Computed values

amorphous In-Ga oxide (In:Ga = 3:1), In atom (neighbours O at 2.05, 2.14, 2.15, 2.19 and 2.19 Å; nearest metal Ga at 3.11 Å), defect-free, quenched sample 3; r2SCAN meta-GGA (remark: not checked against measurements; a learned potential made the glass); initial-state In 1s binding-energy shift (relative to its element's mean in the defect-free film): 0.37 eV
amorphous InGaZnO4 cooled from the melt at 270 K/ps, In atom (bonded to 5 O; 3.44 Å from the defect) at interstitial H (charge +1; as a hydroxyl; nearest metals Ga at 2.5 Å, Zn at 2.5 Å, Ga at 2.7 Å, Ga at 3.4 Å and In at 3.4 Å); r2SCAN meta-GGA (remark: not checked against measurements; a learned potential made the glass; without the cell's charged background, about 0.2 eV higher per unit of positive charge; with the core hole its sign may differ); initial-state In 1s binding-energy shift (relative to its element's mean in the defect-free film): -0.16 eV; initial-state In 1s binding-energy shift (relative to the same atom without the defect): 0.03 eV
amorphous In-Ga-Zn oxide (In:Ga:Zn = 5:1:3), In atom (bonded to 6 O; 3.95 Å from the defect) at an O vacancy (charge 0; the missing O was bonded to 3 In and 1 Zn; nearest metals Zn at 1.6 Å, In at 2.0 Å, In at 2.2 Å, In at 2.4 Å and In at 3.6 Å); r2SCAN meta-GGA (remark: not checked against measurements; a learned potential made the glass; it may ionize in a larger cell; with the core hole its sign may differ); initial-state In 1s binding-energy shift (relative to its element's mean in the defect-free film): 0.31 eV; initial-state In 1s binding-energy shift (relative to the same atom without the defect): 0.29 eV
In2O3 in the amorphous phase, In atom (bonded to 4 O; to 5 O without the defect; 2.19 Å from the defect) at an O vacancy (charge +2; the missing O was bonded to 4 In; nearest metals In at 2.2 Å, In at 2.3 Å, In at 2.3 Å, In at 2.7 Å and In at 3.6 Å); r2SCAN meta-GGA (remark: not checked against measurements; a learned potential made the glass; includes a lasting rearrangement of the glass; without the cell's charged background, about 0.2 eV higher per unit of positive charge; with the core hole its sign may differ); initial-state In 1s binding-energy shift (relative to its element's mean in the defect-free film): 0.37 eV; initial-state In 1s binding-energy shift (relative to the same atom without the defect): 0.07 eV
amorphous In-Zn oxide (In:Zn = 5:1), In atom (bonded to 5 O; 3.08 Å from the defect) at an O vacancy (charge 0; the missing O was bonded to 3 In; nearest metals In at 1.9 Å, In at 2.5 Å, In at 2.5 Å, In at 3.1 Å and In at 3.3 Å); r2SCAN meta-GGA (remark: not checked against measurements; a learned potential made the glass; it may ionize in a larger cell; with the core hole its sign may differ); initial-state In 1s binding-energy shift (relative to its element's mean in the defect-free film): 0.09 eV; initial-state In 1s binding-energy shift (relative to the same atom without the defect): 0.06 eV
amorphous phase of In-Ga-Zn-O with 1:1:4 cation stoichiometry, In atom (neighbours O at 2.13, 2.19, 2.21 and 2.33 Å; H at 1.80 Å; nearest metal Zn at 3.07 Å; 1.8 Å from the defect) at interstitial H (charge -1; as H on metal; nearest metals In at 1.8 Å, In at 2.0 Å, Zn at 3.0 Å, Zn at 3.0 Å and Zn at 3.2 Å); r2SCAN meta-GGA (remark: not checked against measurements; a learned potential made the glass; usually not the lowest form at this charge; includes a lasting rearrangement of the glass; without the cell's charged background, about 0.2 eV higher per unit of positive charge; with the core hole its sign may differ); initial-state In 1s binding-energy shift (relative to its element's mean in the defect-free film): 0.44 eV; initial-state In 1s binding-energy shift (relative to the same atom without the defect): 0.05 eV
amorphous In-Zn-O with In:Zn = 1:5, In atom (bonded to 5 O; 3.20 Å from the defect) at interstitial H (charge -1; as H on metal; nearest metals Zn at 1.6 Å, Zn at 1.7 Å, Zn at 2.7 Å, Zn at 2.8 Å and In at 2.8 Å); r2SCAN meta-GGA (remark: not checked against measurements; a learned potential made the glass; usually not the lowest form at this charge; without the cell's charged background, about 0.2 eV higher per unit of positive charge; with the core hole its sign may differ); initial-state In 1s binding-energy shift (relative to its element's mean in the defect-free film): 0.14 eV; initial-state In 1s binding-energy shift (relative to the same atom without the defect): -0.32 eV
amorphous phase of In-Ga-Zn-O with 4:2:3 cation stoichiometry, In atom (bonded to 4 O; 3.34 Å from the defect) at an O vacancy (charge +2; the missing O was bonded to 2 In and 2 Zn; nearest metals Zn at 2.3 Å, In at 2.5 Å, Zn at 2.6 Å, In at 3.1 Å and In at 3.3 Å); r2SCAN meta-GGA (remark: not checked against measurements; a learned potential made the glass; without the cell's charged background, about 0.2 eV higher per unit of positive charge; with the core hole its sign may differ); initial-state In 1s binding-energy shift (relative to its element's mean in the defect-free film): -0.20 eV; initial-state In 1s binding-energy shift (relative to the same atom without the defect): 0.07 eV
amorphous In-Zn-O with In:Zn = 1:1, In atom (bonded to 5 O; 2.61 Å from the defect) at interstitial H (charge -1; as H on metal; nearest metals Zn at 1.6 Å, Zn at 1.8 Å, In at 2.6 Å, In at 2.8 Å and Zn at 3.2 Å); r2SCAN meta-GGA (remark: not checked against measurements; a learned potential made the glass; usually not the lowest form at this charge; includes a lasting rearrangement of the glass; without the cell's charged background, about 0.2 eV higher per unit of positive charge; with the core hole its sign may differ); initial-state In 1s binding-energy shift (relative to its element's mean in the defect-free film): 0.21 eV; initial-state In 1s binding-energy shift (relative to the same atom without the defect): 0.19 eV
amorphous phase of In-Ga-Zn-O with 1:3:2 cation stoichiometry, In atom (bonded to 6 O; 3.51 Å from the defect) at an O vacancy (charge 0; the missing O was bonded to 1 In and 2 Ga; nearest metals Ga at 1.5 Å, Ga at 1.6 Å, In at 2.7 Å, Zn at 3.3 Å and In at 3.5 Å); r2SCAN meta-GGA (remark: not checked against measurements; a learned potential made the glass; with the core hole its sign may differ); initial-state In 1s binding-energy shift (relative to its element's mean in the defect-free film): -0.06 eV; initial-state In 1s binding-energy shift (relative to the same atom without the defect): 0.00 eV
amorphous phase of In-Ga-Zn-O with 2:2:1 cation stoichiometry, In atom (bonded to 7 O; to 6 O without the defect; 2.75 Å from the defect) at interstitial H (charge +1; as a hydroxyl; nearest metals In at 2.5 Å, In at 2.7 Å, In at 2.7 Å, In at 2.7 Å and Zn at 2.7 Å); r2SCAN meta-GGA (remark: not checked against measurements; a learned potential made the glass; includes a lasting rearrangement of the glass; without the cell's charged background, about 0.2 eV higher per unit of positive charge; with the core hole its sign may differ); initial-state In 1s binding-energy shift (relative to its element's mean in the defect-free film): -0.06 eV; initial-state In 1s binding-energy shift (relative to the same atom without the defect): 0.17 eV
amorphous In-Ga-Zn oxide (In:Ga:Zn = 1:2:1), In atom (bonded to 6 O; 3.68 Å from the defect) at an O vacancy (charge 0; the missing O was bonded to 3 Ga; nearest metals Ga at 1.6 Å, Ga at 1.8 Å, Ga at 2.4 Å, Zn at 2.7 Å and Ga at 3.5 Å); r2SCAN meta-GGA (remark: not checked against measurements; a learned potential made the glass; with the core hole its sign may differ); initial-state In 1s binding-energy shift (relative to its element's mean in the defect-free film): 0.14 eV; initial-state In 1s binding-energy shift (relative to the same atom without the defect): 0.03 eV